Calculated properties

1. hexagonal OsCoV (P63/mmc): r²SCAN enthalpy of formation -0.17 eV atom⁻¹
2. orthorhombic Cu3Ge: GGA-PBEsol enthalpy of formation -0.04 eV atom⁻¹